Simulation summary

r²SCAN+rVV10 gives Er replacing Ge in ordered GeSe₀.₇₅S₀.₂₅ (P1̄, no. 2) (at the 2i position of the ordered alloy, a site surrounded by 1 S and 2 Se atoms at 2.53 Å on average) a Bader charge on Er for defect charge state q = +1 of 1.89 e.